Task: estimate the rev-vdW-DF2 result for the reaction MoO2Cl2* → MoO2Cl* + Cl* on Si-terminated Mo3Si(110) precovered with 7.4 Cl per nm² (1.35 nm² cell) (remark: this method missed its lab check on clean surfaces' barriers; the layer rearranges into a higher form than its reference, and a lower one may exist; the barrier may be too high, as the path starts above the reactants' lowest state; the saddle is mainly another motion than the bond's breaking).
Answer: activation barrier relative to the adsorbed reactant 1.56 eV

Task: estimate the RPBE//rev-vdW-DF2 result for cleavage of SiH3N(CH3)2* into SiH2N(CH3)2* and H* on NiSi(111) with Ni/Si termination and 1.9 preadsorbed EtCp per nm² (surface cell area 1.54 nm²) (remark: the saddle has no imaginary mode on a rigid slab; the saddle is mainly another motion than the bond's breaking; the reactant is unbound in this method, so this means little).
Answer: activation barrier relative to the adsorbed reactant 0.17 eV

Task: estimate the RPBE//rev-vdW-DF2 result for the elementary step HCOOH* → HCO* + OH* on the Ir(111) surface precovered by acetylacetonate (1.9 per nm²) (1.61 nm² cell, acac: acetylacetonate).
Answer: activation barrier relative to the adsorbed reactant 0.54 eV and reverse activation energy relative to the separately adsorbed products 0.38 eV

Task: estimate the optB88-vdW//rev-vdW-DF2 result for the elementary step (CH3)2NNH2* → N(CH3)2* + NH2* on Ru(0001) at an F precoverage of 11.8 nm⁻² (surface cell area 1.02 nm²) (remark: the same calculation in rev-vdW-DF2 missed its lab check on clean surfaces' barriers; the barrier may be too high, as the path starts above the reactants' lowest state).
Answer: activation barrier relative to the adsorbed reactant 1.69 eV and transition-state destabilisation relative to the clean surface, both energies referenced to the gas (positive = less stable) 0.88 eV

Task: estimate the rev-vdW-DF2 result for the elementary step SiH3CH3* → CH3* + SiH3* on the Si-terminated tetragonal MoSi2(112) slab bearing 16.9 additional Si adatoms per nm² (surface cell area 1.24 nm²) (remark: this method missed its lab check on clean surfaces' barriers; the surface itself rearranges; the layer rearranges into a lower form than its reference; the layer has a lower arrangement that the search missed; counts from the reactant's rearranged layer; the top may be too high, as its layer is in a higher form than the reactant's).
Answer: activation barrier relative to the adsorbed reactant 1.46 eV

Task: estimate the optB88-vdW//rev-vdW-DF2 result for the dissociation of adsorbed NH2N into adsorbed NH2 and N on Pt(111) (remark: the same calculation in rev-vdW-DF2 missed its lab check).
Answer: activation barrier relative to the adsorbed reactant 1.03 eV

Q: What does rev-vdW-DF2 give for AlH2F_ads → AlHF_ads + H_ads on aluminum-terminated NiAl(100) (remark: this method missed its lab check)?
A: The activation barrier relative to the adsorbed reactant is 0.41 eV and the Ea,app (from the gas-phase reactant) is -2.19 eV.

Q: What does r2SCAN+rVV10//rev-vdW-DF2 give for the reaction SiF2CH3* → CH3* + SiF2* on Co/Si-terminated CoSi2(110) (remark: the same calculation in rev-vdW-DF2 missed its lab check)?
A: The activation barrier relative to the adsorbed reactant is 0.72 eV.

Q: What does RPBE//rev-vdW-DF2 give for the reaction Ta((CH3)3CN)(N(CH3)2)2(NH2)* → Ta((CH3)3CN)(N(CH3)2)(NH2)* + N(CH3)2* on N-terminated ε-TaN(10-11)?
A: The activation barrier relative to the adsorbed reactant is 0.29 eV.

Task: estimate the rev-vdW-DF2 result for the reaction BOC(CF3)(CHC(CF3)(O))* → hfac* + B* on Rh(100) (hfac: hexafluoroacetylacetonate) (remark: this method missed its lab check).
Answer: activation barrier relative to the adsorbed reactant 1.04 eV

Task: estimate the rev-vdW-DF2 result for the reaction cyclo[CCCCHCHCH]* → CCHCHCHCC* on Si/Ti-terminated C54-TiSi2(131) (axes a < b < c) (remark: this method missed its lab check).
Answer: activation barrier relative to the adsorbed reactant 1.16 eV

Task: estimate the optB88-vdW//rev-vdW-DF2 result for HCOOH(ads) → HCOO(ads) + H(ads) on Mo(321) at a C6H6 precoverage of 1.2 nm⁻² (surface cell area 1.67 nm²) (remark: the same calculation in rev-vdW-DF2 missed its lab check on clean surfaces' barriers).
Answer: activation barrier relative to the adsorbed reactant 0.52 eV and reverse activation energy relative to the separately adsorbed products 2.06 eV

Q: What does RPBE//rev-vdW-DF2 give for the reaction TaI5* → TaI4* + I* on Si-terminated TaSi2(10-12) precovered with 7.9 Cl per nm² (1.53 nm² cell) (remark: the surface itself rearranges; the layer rearranges into a lower form than its reference; an adsorbed state may be short-lived; counts from the reactant's rearranged layer; the top may be too high, as its layer is in a higher form than the reactant's; may include a further rebuilding of the surface; only an estimate, as no saddle converged; the reactant is unbound in this method, so this means little)?
A: The activation barrier relative to the adsorbed reactant is 0.99 eV.

Q: What does rev-vdW-DF2 give for the reaction AlH2(iPr-amd)* → AlH2* + iPr-amd* on Co(0001) (iPr-amd: N,N'-diisopropylacetamidinate) (remark: this method missed its lab check; only an estimate, as no saddle converged; a reactant or product has no intact minimum; further bonds break past the saddle)?
A: The activation barrier relative to the adsorbed reactant is 1.30 eV and the Ea,app (from the gas-phase reactant) is -0.84 eV.

Q: What does rev-vdW-DF2 give for the reaction Hf(NH3)CpCl3* → Hf(NH2)CpCl3* + H* on Hf/N-terminated HfN(100) (remark: this method missed its lab check; an adsorbate's ring lies on the surface, and has nearly left its metal; the barrier may be far too high, as the path may not begin at the reactant's lowest pose)?
A: The activation barrier relative to the adsorbed reactant is 1.85 eV.

Task: estimate the r2SCAN+rVV10//rev-vdW-DF2 result for adsorbed CH3NC(CH2)NCH2 splitting into adsorbed CH3NC(CH2)N and CH2 on θ-CuAl2(101) (Al/Cu-terminated) (remark: the same calculation in rev-vdW-DF2 missed its lab check).
Answer: activation barrier relative to the adsorbed reactant 1.24 eV

Task: estimate the RPBE//rev-vdW-DF2 result for the reaction CuCl* → Cu* + Cl* on Al/Cu-terminated η2-CuAl(001) (axes b < c < a).
Answer: activation barrier relative to the adsorbed reactant 0.48 eV and Ea,app (from the gas-phase reactant) -2.36 eV

Task: estimate the r2SCAN+rVV10//rev-vdW-DF2 result for the reaction Zr(CH3)2Cp2* → Zr(CH3)2(Cp)* + (Cp)* on Al-terminated D023-ZrAl3(110) (remark: the same calculation in rev-vdW-DF2 missed its lab check; the barrier may be far too high, as the path may not begin at the reactant's lowest pose; the saddle is mainly another motion than the bond's breaking).
Answer: activation barrier relative to the adsorbed reactant 1.44 eV and Ea,app (from the gas-phase reactant) 0.59 eV

Q: What does r2SCAN+rVV10//rev-vdW-DF2 give for the reaction SiCl2I* → SiClI* + Cl* on Si/Ti-terminated Ti5Si3(0001) (remark: the same calculation in rev-vdW-DF2 missed its lab check; run without spin, with rev-vdW-DF2's change with spin added; the program warned about an electronic state; the barrier may be too low, as DFT didn't follow the whole path)?
A: The activation barrier relative to the adsorbed reactant is 0.74 eV.

Task: estimate the rev-vdW-DF2 result for Ni(CH2CHCH2)2* → Ni(CH2CHCH2)(CH2CHCH)* + H* on the Ni-terminated (100) surface of δ-Ni2Si (b < a < c setting) with 2.9 CH2CHCH2/nm² preadsorbed (surface cell area 1.05 nm²) (remark: this method missed its lab check on clean surfaces' barriers; the layer rearranges into a higher form than its reference, and a lower one may exist).
Answer: activation barrier relative to the adsorbed reactant 0.81 eV and Ea,app (from the gas-phase reactant) -0.03 eV

Task: estimate the RPBE//rev-vdW-DF2 result for the reaction NH3* → NH2* + H* on Al-terminated Ni2Al3(10-11).
Answer: activation barrier relative to the adsorbed reactant 0.88 eV and Ea,app (from the gas-phase reactant) 0.11 eV

Q: What does optB88-vdW//rev-vdW-DF2 give for CH3N* → CH2N* + H* on Al/Ru-terminated RuAl(110) (remark: the same calculation in rev-vdW-DF2 missed its lab check)?
A: The activation barrier relative to the adsorbed reactant is 0.40 eV.

Task: estimate the r2SCAN+rVV10//rev-vdW-DF2 result for the reaction SiCl4* → SiCl3* + Cl* on Si-terminated MnP-type RhSi(011) (axes b < a < c) precovered with 3.8 PF3 per nm² (surface cell area 1.58 nm²) (remark: the same calculation in rev-vdW-DF2 missed its lab check on clean surfaces' barriers).
Answer: activation barrier relative to the adsorbed reactant 1.38 eV, Ea,app (from the gas-phase reactant) 0.88 eV and transition-state destabilisation relative to the clean surface, both energies referenced to the gas (positive = less stable) 0.37 eV

Q: What does r2SCAN+rVV10//rev-vdW-DF2 give for the reaction Pt(CH3)2(CO)2* → Pt(CH3)(CO)2* + CH3* on Si-terminated PtSi(011) (axes b < a < c) precovered with 5.7 I per nm² (1.58 nm² cell) (remark: the same calculation in rev-vdW-DF2 missed its lab check on clean surfaces' barriers; the surface itself rearranges; the layer rearranges into a higher form than its reference, and a lower one may exist)?
A: The activation barrier relative to the adsorbed reactant is 1.80 eV and the Ea,app (from the gas-phase reactant) is 1.27 eV.

Task: estimate the optB88-vdW//rev-vdW-DF2 result for the reaction ZrCp2Cl2* → ZrCpCl2* + (Cp)* on Si-terminated ZrSi2(021) (axes c < a < b) (remark: the same calculation in rev-vdW-DF2 missed its lab check; the barrier may be far too high, as the path may not begin at the reactant's lowest pose; the saddle is mainly another motion than the bond's breaking).
Answer: activation barrier relative to the adsorbed reactant 0.98 eV and Ea,app (from the gas-phase reactant) -0.22 eV

Q: What does rev-vdW-DF2 give for CH3C(CH)CH3_ads → CH3C(C)CH3_ads + H_ads on silicon-terminated Mo5Si3(110) (remark: this method missed its lab check)?
A: The activation barrier relative to the adsorbed reactant is 0.74 eV.

Q: What does r2SCAN+rVV10//rev-vdW-DF2 give for the reaction Al(N(CH3)2)3* → Al(N(CH3)2)2* + N(CH3)2* on Al/Sc-terminated Al3Sc(111) precovered with 15.3 Al per nm² (surface cell area 2.03 nm²) (remark: the same calculation in rev-vdW-DF2 missed its lab check on clean surfaces' barriers; the surface itself rearranges; the layer rearranges into a higher form than its reference, and a lower one may exist)?
A: The activation barrier relative to the adsorbed reactant is 0.81 eV, the Ea,app (from the gas-phase reactant) is -1.73 eV and the transition-state destabilisation relative to the clean surface, both energies referenced to the gas (positive = less stable) is -0.11 eV.

Task: estimate the RPBE//rev-vdW-DF2 result for the reaction Sc(cyclo[C(CH2)CHCHCHCH])* → Sc* + cyclo[C(CH2)CHCHCHCH]* on Sc/Si-terminated ScSi(010) (axes c < a < b).
Answer: activation barrier relative to the adsorbed reactant 1.88 eV

Q: What does rev-vdW-DF2 give for the dissociation of adsorbed Ti(CH3)Cl3 into adsorbed TiCl3 and CH3 on Al-terminated Al3Ti(110) with 17.1 preadsorbed H atoms per nm² (surface cell area 1.4 nm²) (remark: this method missed its lab check on clean surfaces' barriers; the saddle has no imaginary mode on a rigid slab; the layer rearranges into a higher form than its reference, and a lower one may exist; the search may have missed a lower arrangement of the layer)?
A: The activation barrier relative to the adsorbed reactant is 0.20 eV.

Task: estimate the r2SCAN+rVV10//rev-vdW-DF2 result for the reaction TiCp2(NH)* → TiCp2* + NH* on N/Ti-terminated TiN(100) (remark: the same calculation in rev-vdW-DF2 missed its lab check).
Answer: activation barrier relative to the adsorbed reactant 2.49 eV

Q: What does optB88-vdW//rev-vdW-DF2 give for the reaction SiHCl3* → SiCl3* + H* on Si-terminated tetragonal WSi2(112) precovered with 6.4 Br per nm² (1.24 nm² cell) (remark: the same calculation in rev-vdW-DF2 missed its lab check on clean surfaces' barriers; the surface itself rearranges; the layer has a lower arrangement that the search missed; the barrier may be too high, as the path starts above the reactants' lowest state; the layer rearranges into a higher form than its reference, and a lower one may exist)?
A: The activation barrier relative to the adsorbed reactant is 1.62 eV.